Calculated properties

When a Cu dopant on a Hf site (Cu_Hf) in zircon-type hafnium silicate (charge -1, spin 1, about C2v symmetry, nucleus: O with 1 Si at 1.63 Å, 1 Cu at 2.00 Å and 1 Hf at 2.14 Å, 2.0 Å from the atom with the most spin, mean of 2 alike) is calculated with HSE06, the isotropic ¹⁷O hyperfine constant A_iso is -30.1 MHz, the anisotropic ¹⁷O hyperfine coupling constant b (A∥ = a + 2b) is -20.9 MHz, the oxygen-17 quadrupole coupling constant (QCC) is 5.53 MHz, the quadrupolar asymmetry parameter ηQ is 0.56, the site spin magnetisation (Voronoi-cell integration) is 0.236 electrons and the spin-up minus spin-down s occupation in the atom's PAW sphere is 0.009 electrons. When Ga on Sn's site next to Zn on Sn's site in rutile SnO2 [P42/mnm] (charge -2, spin 1/2, about Cs symmetry, nucleus: O with 1 Ga at 2.09 Å, 1 Sn at 2.14 Å and 1 Zn at 2.29 Å, with the most spin) is calculated with PBEsol on HSE06 geometries, the isotropic ¹⁷O hyperfine constant A_iso is -23.9 MHz, the anisotropic ¹⁷O hyperfine coupling constant b (A∥ = a + 2b) is -92.9 MHz, the oxygen-17 quadrupole coupling constant (QCC) is -7.59 MHz and the site spin magnetisation (Voronoi-cell integration) is 0.651 electrons. When a C–Ca defect pair (C_O–Ca_Zr) in monoclinic zirconia [P2_1/c, #14] (charge -1, spin 1/2, on the O site with 3 Zr at a mean 2.09 Å, about C1 symmetry, nucleus: O with 3 Zr at 2.06 to 2.10 Å, 2.77 Å from the atom with the most spin) is calculated with r2SCAN on HSE06 geometries (remark: in a test radical the isotropic part was over 25% off the all-electron value), the isotropic ¹⁷O hyperfine constant A_iso is -14.2 MHz and the anisotropic ¹⁷O hyperfine coupling constant b (A∥ = a + 2b) is -4.66 MHz. When an Os dopant on an Al site (Os_Al) in α-alumina (charge 0, spin 1/2, about C3 symmetry, nucleus: O with 4 Al at 1.84 to 1.99 Å, 4.39 Å from the atom with the most spin, mean of 3 alike) is calculated with DD-PBE0 on HSE06 geometries, the isotropic ¹⁷O hyperfine constant A_iso is -1.37 MHz, the anisotropic ¹⁷O hyperfine coupling constant b (A∥ = a + 2b) is -0.33 MHz, the oxygen-17 quadrupole coupling constant (QCC) is 2.22 MHz and the site spin magnetisation (Voronoi-cell integration) is 0.001 electrons. When interstitial Ir in α-quartz SiO2 [P3221] (charge +2, spin 1/2, about C1 symmetry, nucleus: O with 2 Si at 1.68 to 1.69 Å and 1 Ir at 2.07 Å, 2.07 Å from the atom with the most spin) is calculated with r2SCAN on HSE06 geometries (remark: in a test radical the isotropic part was over 25% off the all-electron value), the isotropic ¹⁷O hyperfine constant A_iso is -4.10 MHz and the anisotropic ¹⁷O hyperfine coupling constant b (A∥ = a + 2b) is -1.52 MHz. We ran PBEsol on HSE06 geometries on a Sn–W defect pair (Sn_Hf–W_Hf) in monoclinic hafnium oxide (charge -1, spin 1/2, about C1 symmetry, nucleus: O with 1 W at 2.12 Å, 2 Hf at 2.14 to 2.21 Å and 1 Sn at 2.38 Å, 2.12 Å from the atom with the most spin) (remark: this charge is never the stable one; may be spin-contaminated) and found that its isotropic ¹⁷O hyperfine constant A_iso is 29.5 MHz, its anisotropic ¹⁷O hyperfine coupling constant b (A∥ = a + 2b) is 5.84 MHz, its oxygen-17 quadrupole coupling constant (QCC) is -1.53 MHz and its site spin magnetisation (Voronoi-cell integration) is -0.005 electrons. We ran DD-PBE0 on HSE06 geometries on F on O's site next to Si on Ge's site in α-quartz GeO2 [P3121] (charge 0, spin 1/2, about C1 symmetry, nucleus: O with 2 Ge at 1.74 to 1.75 Å, 3.37 Å from the atom with the most spin) (remark: this charge is never the stable one) and found that its isotropic ¹⁷O hyperfine constant A_iso is -8.01 MHz, its anisotropic ¹⁷O hyperfine coupling constant b (A∥ = a + 2b) is -0.69 MHz, its oxygen-17 quadrupole coupling constant (QCC) is -7.71 MHz and its site spin magnetisation (Voronoi-cell integration) is 0.010 electrons. When a W dopant on a Ti site (W_Ti) in rutile titanium dioxide (charge 0, spin 1, about Cs symmetry, nucleus: O with 2 Ti at 1.95 to 2.00 Å and 1 W at 1.99 Å, 4.6 Å from the atom with the most spin, mean of 2 alike) is calculated with DD-PBE0 on HSE06 geometries, the isotropic ¹⁷O hyperfine constant A_iso is 1.49 MHz, the anisotropic ¹⁷O hyperfine coupling constant b (A∥ = a + 2b) is -2.89 MHz and the site spin magnetisation (Voronoi-cell integration) is 0.042 electrons. We ran r2SCAN on HSE06 geometries on a N–Sc defect pair (N_O–Sc_Hf) in HZO (HfZrO4) [Pc, #7] (polar orthorhombic phase, Hf and Zr in alternate (001) planes, charge +1, spin 1/2, on the O site with 2 Hf and 1 Zr at a mean 2.11 Å, about C1 symmetry, nucleus: O with 2 Hf at 2.12 to 2.29 Å and 2 Zr at 2.16 to 2.19 Å, 2.52 Å from the atom with the most spin) (remark: in a test radical the isotropic part was over 25% off the all-electron value) and found that its isotropic ¹⁷O hyperfine constant A_iso is -6.53 MHz and its anisotropic ¹⁷O hyperfine coupling constant b (A∥ = a + 2b) is -3.09 MHz. We ran r2SCAN on HSE06 geometries on a Si–Si defect pair (Si_Y–Si_Y) in cubic yttrium oxide (charge +1, spin 1/2, on the Y site with 6 O at a mean 2.28 Å and the Y site with 6 O at a mean 2.28 Å, about C1 symmetry, nucleus: O with 1 Si at 1.66 Å and 3 Y at 2.56 to 2.81 Å, 2.56 Å from the atom with the most spin) (remark: this charge is never the stable one; in a test radical the isotropic part was over 25% off the all-electron value) and found that its isotropic ¹⁷O hyperfine constant A_iso is -32.2 MHz and its anisotropic ¹⁷O hyperfine coupling constant b (A∥ = a + 2b) is -1.57 MHz. When Cu on Zn's site next to Sn on Zn's site in wurtzite ZnO [P63mc] (charge +2, spin 1/2, about C1 symmetry, nucleus: O with 1 Cu at 1.89 Å and 3 Zn at 1.95 to 2.01 Å, 1.89 Å from the atom with the most spin) is calculated with DD-PBE0 on HSE06 geometries, the isotropic ¹⁷O hyperfine constant A_iso is -18.1 MHz, the anisotropic ¹⁷O hyperfine coupling constant b (A∥ = a + 2b) is -12.2 MHz, the oxygen-17 quadrupole coupling constant (QCC) is -1.07 MHz and the site spin magnetisation (Voronoi-cell integration) is 0.067 electrons. When Ni on Ti's site in tetragonal SrTiO3 [I4/mcm] (charge -1, spin 1/2, about C1 symmetry, nucleus: O with 1 Ni at 1.90 Å, 1 Ti at 1.99 Å and 4 Sr at 2.65 to 2.77 Å, 1.9 Å from the atom with the most spin) is calculated with DD-PBE0 on HSE06 geometries (remark: some of the distortion may be the host's own), the isotropic ¹⁷O hyperfine constant A_iso is -10.4 MHz, the anisotropic ¹⁷O hyperfine coupling constant b (A∥ = a + 2b) is 2.39 MHz, the oxygen-17 quadrupole coupling constant (QCC) is -6.24 MHz and the site spin magnetisation (Voronoi-cell integration) is -0.022 electrons. When O on C's site next to a vacancy of C in C [Fd-3m] (charge +1, spin 1/2, about Cs symmetry, nucleus: O with 3 C at 1.54 Å, part of the defect, 2.75 Å from the atom with the most spin) is calculated with DD-PBE0 on HSE06 geometries (remark: may be spin-contaminated), the isotropic ¹⁷O hyperfine constant A_iso is -0.18 MHz, the anisotropic ¹⁷O hyperfine coupling constant b (A∥ = a + 2b) is -1.43 MHz, the oxygen-17 quadrupole coupling constant (QCC) is 12.6 MHz and the site spin magnetisation (Voronoi-cell integration) is 0.009 electrons. When a F–Ga defect pair (F_O–Ga_Mg) in B1 magnesium oxide (charge +1, spin 1/2, about C4v symmetry, nucleus: O with 1 Ga at 1.94 Å and 5 Mg at 2.15 Å, 1.94 Å from the atom with the most spin) is calculated with HSE06 (remark: this charge is never the stable one), the isotropic ¹⁷O hyperfine constant A_iso is -29.4 MHz, the anisotropic ¹⁷O hyperfine coupling constant b (A∥ = a + 2b) is -3.77 MHz, the oxygen-17 quadrupole coupling constant (QCC) is -2.55 MHz, the quadrupolar asymmetry parameter ηQ is 0.00, the site spin magnetisation (Voronoi-cell integration) is 0.021 electrons and the spin-up minus spin-down s occupation in the atom's PAW sphere is 0.003 electrons. We ran HSE06 on Mg on Ga's site next to interstitial Ga in beta-Ga2O3 [C2/m] (charge +1, spin 1/2, on the Ga site with 6 O at a mean 2.00 Å, about C1 symmetry, nucleus: O with 4 Ga at 1.90 to 2.11 Å, 1.91 Å from the atom with the most spin) (remark: this charge is never the stable one) and found that its isotropic ¹⁷O hyperfine constant A_iso is -78.4 MHz, its anisotropic ¹⁷O hyperfine coupling constant b (A∥ = a + 2b) is -9.72 MHz, its oxygen-17 quadrupole coupling constant (QCC) is 1.87 MHz, its quadrupolar asymmetry parameter ηQ is 0.65, its site spin magnetisation (Voronoi-cell integration) is 0.065 electrons and its spin-up minus spin-down s occupation in the atom's PAW sphere is 0.009 electrons. We ran DD-PBE0 on HSE06 geometries on N on O's site next to Sr on La's site in hexagonal La2O3 [P-3m1] (charge +3, spin 1/2, on the O site with 4 La at a mean 2.39 Å, about C1 symmetry, nucleus: O with 6 La at 2.60 to 2.80 Å, 3.23 Å from the atom with the most spin) and found that its isotropic ¹⁷O hyperfine constant A_iso is -1.55 MHz, its anisotropic ¹⁷O hyperfine coupling constant b (A∥ = a + 2b) is -1.58 MHz and its site spin magnetisation (Voronoi-cell integration) is 0.010 electrons. When a P–P defect pair (P_Si–P_Si) in zirconium silicate (ZrSiO4) [I4_1/amd, #141] (charge +1, spin 1/2, about Cs symmetry, nucleus: O with 1 P at 1.52 Å and 2 Zr at 2.27 to 2.34 Å, 2.27 Å from the atom with the most spin) is calculated with HSE06 (remark: this charge is never the stable one), the isotropic ¹⁷O hyperfine constant A_iso is 7.12 MHz, the anisotropic ¹⁷O hyperfine coupling constant b (A∥ = a + 2b) is -0.89 MHz, the oxygen-17 quadrupole coupling constant (QCC) is -5.30 MHz, the quadrupolar asymmetry parameter ηQ is 0.38, the site spin magnetisation (Voronoi-cell integration) is 0.038 electrons and the spin-up minus spin-down s occupation in the atom's PAW sphere is -0.001 electrons.